{"formula": "Al2Cs2P2S", "sg": "C2/m, No. 12", "xc": "r²SCAN", "ΔEf [eV atom⁻¹]": -0.97}
{"formula": "Cs6Fr2Te3Se", "sg": "Fmm2, No. 42", "xc": "SCAN", "remark": "doubtful: it includes the strain energy of another functional's geometry", "ΔEf [eV atom⁻¹]": -1.19}
{"formula": "BaSrFe2O6", "sg": "Fm-3m", "xc": "rSCAN", "remark": "doubtful: it includes the strain energy of another functional's geometry", "ΔEf [eV atom⁻¹]": -2.19}
{"formula": "SnBa2S4", "sg": "Ama2, No. 40", "xc": "MACE-MPA-0 (machine-learned potential)", "ΔEf [eV atom⁻¹]": -1.43}